Computed values

| formula | space group | functional | result |
|---|---|---|---|
| NiAs-type VP | P63/mmc | r2SCAN | calculated band gap 0.00 eV |
| KFeV2O6 | P4mm | PBE+U | formation energy -2.12 eV per atom |